Calculated properties

When an As atom occupying a Sb lattice site (As_{Sb}) in PtBa6Sb2 in No. 157 (1 in every 6 substituted) is calculated with DFT-LDA, the density of states within about 0.4 eV of the Fermi level is 0.833 states/eV per atom.

We ran vdW-DF3-opt1 on the (100) surface of HfRhAl in Pnma (12.6 Å film) and found that its work function is 3.51 eV.

We ran r2SCAN meta-GGA on CaRuIrSi2 in I-4m2 and found that its lattice constant a is 4.143 Å and its lattice constant c is 9.777 Å.

We ran HSE06 hybrid DFT on the neutral Sr self-interstitial (Sr_{i}) in Sn2Mg2Sr in No. 129 (supercell of 30 atoms) and found that its density of states within about 0.4 eV of the Fermi level is 0.137 states/eV per atom.

We ran HSE06 hybrid DFT on a (001)-oriented Sc2NO surface in No. 15 (11.1 Å slab) (remark: doubtful: it includes the strain energy of another functional's geometry) and found that its surface energy is 1.35 J/m2.

When Ga3BNP3 in Cm is calculated with GGA-PBEsol, the elastic Debye temperature is 544.3 K.

When PbBi2Te3Se in Pm is calculated with Hartree-Fock (remark: doubtful: it includes the strain energy of another functional's geometry), the energy of mixing from PbBi2Te4 and PbBi2Se4 in the R-3m structure is 12.32 meV/atom.

We ran DFT-LDA on the neutral Te vacancy (V_{Te}) (site 1 of 3) in Hg6SSe2Te3 in No. 1 (pure-element reservoirs, 36-atom supercell) (remark: doubtful: it includes the strain energy of another functional's geometry) and found that its defect formation energy is 1.84 eV.

When a (001)-oriented La2I5 surface in No. 11 (14.7 Å slab) is calculated with HSE06 hybrid DFT, the calculated band gap is 0.00 eV.

We ran HSE06 hybrid DFT on PbIn7O12 in No. 2 (dopants far apart) (remark: doubtful: it includes the strain energy of another functional's geometry) and found that its interaction energy of the pair (negative for attraction) is -0.856 eV.

We ran PET-OMat-S (machine-learned potential) on a S atom occupying a Se lattice site (S_{Se}) in Zr2Se in No. 194 (1 in every 8 substituted) and found that its substitution energy is -0.48 eV.

We ran r2SCAN meta-GGA on IrMnTi4 in No. 123 and found that its lattice constant a is 3.054 Å and its lattice constant c is 9.630 Å.